Task: estimate the r2SCAN meta-GGA result for the Ba-Mg-Ga compound Ba₃Mg₂Ga₄ (C2/m).
Answer: mean Bader atomic volume of barium 31.7 Å³, mean Bader atomic volume of magnesium 13.7 Å³ and mean Bader atomic volume of gallium 37.2 Å³